DFT results

surface-hydroxylated (-111)-oriented monoclinic HfO₂ carrying 2.3 terminally bound and 2.3 bridged OH per nm², reaction Ru(tmm)(CO)3 → Ru(tmm)(CO)2* + CO (Ru(tmm)(CO)3 = tricarbonyl(trimethylenemethane)ruthenium) at a full inhibitor layer of (dimethylamino)trimethylsilane (bound by SiMe3(NMe2) + H* → SiC3H9* + C2H7N; 3.1 per nm²), less one molecule per cell,, 1.31 nm² cell by rev-vdW-DF2//r²SCAN+rVV10 (remark: not checked against measurements; the reference layer relaxed to a lower form) -> ΔE‡ relative to the separated reactants 2.11 eV, transition-state energy relative to the adsorbed state 2.42 eV, transition-state destabilization by the inhibitor (positive if raised), inhibited minus uninhibited surface at their respective best sites 1.31 eV, reaction energy from the separated reactants to the adsorbed products 1.94 eV, ΔE, separated reactants → separated products 1.95 eV
bare Cu(111), reaction Ru(chd)(CO)3 → Ru(chd)(CO)2* + CO* (Ru(chd)(CO)3 = tricarbonyl(1,3-cyclohexadiene)ruthenium) at a full inhibitor layer of butanethiol (bound by BuSH → C4H9S* + ½ H2; 6.1 per nm²), 1.48 nm² cell by rev-vdW-DF2//r²SCAN+rVV10 (remark: not checked against measurements; a surface atom is drawn up, over an unknown barrier; from a constrained structure, not a true saddle) -> ΔE‡ relative to the separated reactants 4.29 eV, transition-state energy relative to the adsorbed state 4.63 eV, transition-state destabilization by the inhibitor (positive if raised), inhibited minus uninhibited surface at their respective best sites 4.72 eV
bare W(110) slab, reaction Zr(NMe2)4 → Zr(NMe2)3* + NMe2* (Zr(NMe2)4 = tetrakis(dimethylamido)zirconium) at a full inhibitor layer of butanethiol (bound by BuSH → C4H9S* + ½ H2; 6.1 per nm²), 1.48 nm² cell by optB88-vdW//r²SCAN+rVV10 (remark: not checked against measurements; a surface atom is drawn up, over an unknown barrier; from a constrained structure, not a true saddle) -> ΔE‡ relative to the separated reactants 7.82 eV, transition-state energy relative to the adsorbed state 8.50 eV, transition-state destabilization by the inhibitor (positive if raised), inhibited minus uninhibited surface at their respective best sites 10.94 eV
(2×1)-O/Mo(110) with 1/2 ML of O at 3-fold sites, reaction MoO2Cl2 → MoO2Cl* + Cl* at a full inhibitor layer of (dimethylamino)trimethylsilane (bound by SiMe3(NMe2) → SiC3H9* + C2H6N*; 1.1 per nm²), 1.82 nm² cell by optB88-vdW//r²SCAN+rVV10 (remark: not checked against measurements; from a constrained structure, not a true saddle; the inhibitors move aside, over an unknown barrier) -> ΔE‡ relative to the separated reactants -2.03 eV, transition-state energy relative to the adsorbed state 0.14 eV, transition-state destabilization by the inhibitor (positive if raised), inhibited minus uninhibited surface at their respective best sites -0.29 eV
bare Ru(0001), reaction NiCp2 → C10H9Ni* + H* (by C-H scission; NiCp2 = bis(cyclopentadienyl)nickel) at a full inhibitor layer of aniline (bound by aniline → C6H6N* + ½ H2; 1.9 per nm²), 1.57 nm² cell by r²SCAN+rVV10 (remark: not checked against measurements; the top may be a constrained point on the way into the layer) -> ΔE‡ relative to the separated reactants -0.62 eV, transition-state destabilization by the inhibitor (positive if raised), inhibited minus uninhibited surface at their respective best sites 3.12 eV
bare TiN(100), reaction [C2H6N]* + Ru(acac)2(CO)2 → [C2H6N]Ru(acac)2(CO)* + CO (Ru(acac)2(CO)2 = bis(acetylacetonato)dicarbonylruthenium) at a full inhibitor layer of bis(dimethylamino)dimethylsilane (bound by SiMe2(NMe2)2 → SiC4H12N* + C2H6N*; 1.1 per nm²), 1.78 nm² cell by r²SCAN+rVV10 (remark: not checked against measurements; a structure isn't fully relaxed; from a constrained structure, not a true saddle; the true top may be higher) -> ΔE‡ relative to the separated reactants 1.28 eV, transition-state energy relative to the adsorbed state 2.33 eV
bare Co(0001) slab, reaction [C3H9O3Si]* + Ru(tmm)(CO)3 → [C3H9O3Si]Ru(tmm)(CO)2* + CO (Ru(tmm)(CO)3 = tricarbonyl(trimethylenemethane)ruthenium) at a full inhibitor layer of trimethoxy(propyl)silane (bound by Si(nPr)(OMe)3 → SiC6H15O3* + ½ H2; 1.4 per nm²), 1.47 nm² cell by rev-vdW-DF2//r²SCAN+rVV10 (remark: not checked against measurements; from a constrained structure, not a true saddle; the true top may be higher) -> ΔE‡ relative to the separated reactants 2.04 eV, transition-state energy relative to the adsorbed state 2.49 eV
Si(100)-(2×1), with one NH2 and one H on each dimer, and every NH2 on the same side of the row, reaction [C4H9S]* + Ru(EtCp)2 → EtCp* + [C4H9S]Ru(EtCp) (Ru(EtCp)2 = bis(ethylcyclopentadienyl)ruthenium) at a full inhibitor layer of butanethiol (bound by BuSH + NH2* → C4H9S* + NH3; 3.4 per nm²), 1.18 nm² cell by r²SCAN+rVV10 (remark: not checked against measurements; from a constrained structure, not a true saddle) -> ΔE‡ relative to the separated reactants 4.41 eV, transition-state energy relative to the adsorbed state 5.10 eV